Bi2MgS4 [Fd-3m]
functional: G0W0 with spin-orbit coupling
theoretical Eg: 2.0 eV

(001)-oriented tetragonal Mg5RhPd5Pb surface [P4/mmm]
functional: r2SCAN
remark: on (001), S nearest to Pb, H to Rh
dissociative adsorption barrier of gas-phase H2S (r2SCAN): 0.36 eV
Ea(H2S* dissociation, r2SCAN): 0.52 eV
ETS for H2S dissociation in r2SCAN: 0.36 eV

rhombohedral HfV4O12 [R3c], elements: metals
functional: HSE06
formation energy E_f of the most favorable swap defect between two different elements: -0.27 eV

monoclinic SnV11S16 [P2/m]
functional: r2SCAN
calculated density: 4.05 g/cm³
energy relative to the most stable decomposition products: 20 meV/atom
cohesive energy (E_coh): 4.86 eV atom⁻¹

hexagonal GST124
functional: r2SCAN+D4
bulk modulus: 31 GPa

Ra2Ba2O(O2)3 [P4/mmm], (001) surface
functional: HSE06, as a correction to r2SCAN
remark: from the mean of two faces 1.4 eV apart; the crystal distorts in a learned potential
HSE06 ionization potential of the most stable surface: 3.33 eV
EA (HSE06): 0.46 eV

orthorhombic Al2HfO5 [Cmcm]
functional: r2SCAN
cell volume per atom: 11 Å^3/atom

cubic Sc6Ni8Zn15 [Fm-3m]
functional: r2SCAN
net spin moment: 0.0 Bohr magnetons per atom

D023 MnPd3
functional: r2SCAN
net spin moment: 0.0 Bohr magnetons per atom

cubic Ba2GaSbO6 [Fm-3m]
functional: HSE06
theoretical Eg^dir: 2.26 eV
theoretical Eg^SOC: 2.26 eV
calculated density: 7.18 g/cm³
energy relative to the most stable decomposition products: 26 meV/atom

LuSiO [R-3m]
functional: r2SCAN
bulk modulus: 119 GPa

tetragonal magnesium orthogermanate [P4122]
functional: r2SCANh
E_form: -2.6 eV atom⁻¹

trigonal HfSn2S6 [P-31m]
functional: HSE06
net spin moment: 0.0 Bohr magnetons per atom

monoclinic lead pyrotantalate [C2]
functional: HSE06
theoretical Eg^dir: 3.97 eV

tetragonal PdTi9O20 [I-4]
functional: r2SCAN
bulk modulus: 190 GPa

Lu2Se3 [C2/m]
functional: r2SCAN+D4
net spin moment: 0.0 Bohr magnetons per atom

monoclinic PdHf15O32 [C2]
functional: r2SCAN
shear modulus G: 81 GPa
modulus of elasticity in tension: 212 GPa

(11-21)-oriented hexagonal CuBe4AlO6 surface [P63/mmc]
functional: r2SCAN+U
surface formation energy: 1.7 J m⁻²

triclinic lithium hexafluorobismuthate [P-1]
functional: HSE06+D3
E_form: -2.2 eV atom⁻¹

(100)-oriented orthorhombic Sr2TaN3 surface [Cmc21]
functional: r2SCAN
H2 adsorption energy ΔE_ads in the molecular state from r2SCAN: -0.12 eV

orthorhombic BaAgScTe3 [Cmcm]
functional: r2SCAN+rVV10
E_form: -1.4 eV atom⁻¹

(130)-oriented tetragonal Fe9Ga surface [P4/m]
functional: r2SCAN
surface formation energy: 2.4 J m⁻²

tetragonal SrAgAuSnS4 [I-4]
functional: r2SCAN+rVV10
net spin moment: 0.0 Bohr magnetons per atom

monoclinic RbScAl4CTeSe5 [Cm]
functional: r2SCAN+rVV10
shear modulus G: 32 GPa
modulus of elasticity in tension: 83 GPa